α-cristobalite SiO2 (101) with silanol number α_OH = 4.9 nm⁻² (single silanols), C atom (in C8H19MoN2O; bonded to N and 3 C; one of 2 alike) of the adsorbed product of the step O-Mo(NtBu)2(NMe2)* + H2O → O-Mo(NtBu)2(OH)* + HNMe2 (earlier: Mo(NtBu)2(NMe2)2 binds at O-H and loses NMe2 as HNMe2), adsorbed at an areal density of 0.61/nm² / r²SCAN ΔSCF on r²SCAN+rVV10 geometries (remark: its lab check passed, but had no case like this; the product may have lower forms) / C 1s BE (vs. E_vac of the adsorbate-free surface, one-point calibration to experiment) 291.41 eV
gaseous iodoethane (EtI), C atom (bonded to 3 H and C), free molecule / RPBE ΔSCF on r²SCAN+rVV10 geometries / C 1s CEBE (vs. vacuum, calibrated to one measured line) 291.03 eV / ΔBE(C 1s) vs. gas-phase CH4 (reference C bonded to 4 H) 0.19 eV
bare, unpassivated NiSi(010) (space group No. 62, Pnma setting, b shortest), C atom (in C2H5; bonded to 2 H and C, and to Si of the surface) of reacted AlEt3 (split into C4H10Al (on Ni) and C2H5 (on Si)), adsorbed at an areal density of 0.89/nm² / RPBE ΔSCF on r²SCAN+rVV10 geometries (remark: its lab check passed, but had no case like this; the thin slab distorts; the surface is metastable, as it has a lower form; other products may be lower) / C 1s core-level binding energy relative to E_F (calibrated against one experimental peak) 283.85 eV
gaseous (3-aminopropyl)triethoxysilane (APTES), C atom (bonded to 2 H and 2 C), isolated molecule / r²SCAN ΔSCF on r²SCAN+rVV10 geometries / C 1s CEBE (vs. vacuum, calibrated to one measured line) 290.18 eV / ΔBE(C 1s) vs. gas-phase CH4 (reference C bonded to 4 H) -0.66 eV / initial-state C 1s chemical shift referenced to C bonded to 4 H atoms in the free CH4 molecule 0.35 eV / C 1s final-state shift (screening part only) vs. C bonded to 4 H in CH4(g) -1.01 eV